compound	system	theory	remark	Gibbs free energy change on adsorption (harmonic) at 200 °C and 10 Pa [eV]	Gibbs free energy change on adsorption (harmonic) at 300 °C and 10 Pa [eV]	Gibbs free energy change on adsorption (harmonic) at 400 °C and 10 Pa [eV]
NHNH bound to the (001) face of β-Mo2N terminated by both molybdenum and nitrogen	-	rev-vdW-DF2	this method missed its lab check on binding energies	-2.28	-2.01	-1.74
surface-bound Br atom on Al-terminated Al3Ti(110)	-	rev-vdW-DF2	this method missed its lab check on binding energies	-2.25	-2.05	-1.85
Ti(CH3)Cl3/C54-TiSi2(131) (Si/Ti-terminated, axis convention a < b < c)	-	RPBE//rev-vdW-DF2	the same calculation in rev-vdW-DF2 missed its lab check on binding energies; some starts fell apart, so it may be short-lived	-0.01	0.28	0.58
adsorbed CH3CN on Co/Si-terminated CoSi(100)	-	RPBE//rev-vdW-DF2	the same calculation in rev-vdW-DF2 missed its lab check on binding energies	0.64	0.89	1.13
adsorbed cyclo-C(CHCH2)CHCHCHCHCH on the (10-15) surface of ruthenium	-	r2SCAN+rVV10//rev-vdW-DF2	the same calculation in rev-vdW-DF2 missed its lab check on binding energies	-2.98	-2.68	-2.37
CH3Cl adsorbed on Cu(111)	-	optB88-vdW//rev-vdW-DF2	the same calculation in rev-vdW-DF2 missed its lab check on binding energies	0.66	0.86	1.06
adsorbed CH3Cl on ε-TaN(10-11) (N termination)	-	rev-vdW-DF2	this method missed its lab check on binding energies	0.00	0.22	0.44
cyclo[CH2CH2CH2CH2CH2]* on Ru/Si-terminated CsCl-type RuSi(110)	-	optB88-vdW//rev-vdW-DF2	the same calculation in rev-vdW-DF2 missed its lab check on binding energies	0.56	0.80	1.05
CH3F adsorbed on Si-terminated PtSi(011) (axes b < a < c)	-	r2SCAN+rVV10//rev-vdW-DF2	the same calculation in rev-vdW-DF2 missed its lab check on binding energies	0.72	0.91	1.09
H2O on Co(0001)	-	r2SCAN+rVV10//rev-vdW-DF2	the same calculation in rev-vdW-DF2 missed its lab check on binding energies	0.50	0.71	0.91
WO2I2 surface species on an WSi2(112) slab (tetragonal, Si-terminated)	-	rev-vdW-DF2	this method missed its lab check on binding energies; the surface itself rearranges; some starts fell apart, so it may be short-lived	-1.67	-1.38	-1.09
AlCl adsorbed on Mo(110)	-	optB88-vdW//rev-vdW-DF2	the same calculation in rev-vdW-DF2 missed its lab check on binding energies; some starts fell apart, so it may be short-lived	-1.50	-1.27	-1.05
CH3I adsorbed on the Si-terminated CoSi2(111) surface	-	optB88-vdW//rev-vdW-DF2	the same calculation in rev-vdW-DF2 missed its lab check on binding energies	0.71	0.93	1.14
SiCl2F2 adsorbed on the Si-terminated TaSi2(10-12) surface	-	rev-vdW-DF2	this method missed its lab check on binding energies	0.87	1.11	1.34
Co(Me-amd)2 adsorbed on Al/Co-terminated CoAl(110)	Me-amd: N,N'-dimethylacetamidinate	optB88-vdW//rev-vdW-DF2	the same calculation in rev-vdW-DF2 missed its lab check on binding energies	-1.57	-1.15	-0.74
Rh(EtCp)(CO)2 adsorbed on Rh(111)	-	rev-vdW-DF2	this method missed its lab check on binding energies	-1.92	-1.62	-1.32
tmeda adsorbed on Ni/Si-terminated NiSi(111)	tmeda: tetramethylethylenediamine	optB88-vdW//rev-vdW-DF2	the same calculation in rev-vdW-DF2 missed its lab check on binding energies	-0.21	0.09	0.39
WO2F2 on W(110)	-	optB88-vdW//rev-vdW-DF2	the same calculation in rev-vdW-DF2 missed its lab check on binding energies	-2.32	-2.04	-1.77
CH4 adsorbed on the Al-terminated RuAl(100) surface	-	rev-vdW-DF2	this method missed its lab check on binding energies	0.67	0.82	0.96
SiF3N(CH3)2 adsorbed on Si-terminated Mo3Si(110)	-	r2SCAN+rVV10//rev-vdW-DF2	the same calculation in rev-vdW-DF2 missed its lab check on binding energies	0.63	0.90	1.16
CO on Ir(211)	-	rev-vdW-DF2	this method missed its lab check on binding energies	-1.31	-1.08	-0.85
adsorbed AlBrCl2 on Al/Sc-terminated Al3Sc(111)	-	RPBE//rev-vdW-DF2	the same calculation in rev-vdW-DF2 missed its lab check on binding energies	0.23	0.48	0.73
Ni(tmeda)Cl2 adsorbed on Ni(111)	tmeda: tetramethylethylenediamine	r2SCAN+rVV10//rev-vdW-DF2	the same calculation in rev-vdW-DF2 missed its lab check on binding energies; may be bound too weakly, as this method favours another spin; some starts fell apart, so it may be short-lived	-1.12	-0.86	-0.61
Al(N(CH3)2)2(CH3O) adsorbed on Al-terminated Al3Ta(110)	-	rev-vdW-DF2	this method missed its lab check on binding energies	-1.69	-1.34	-0.99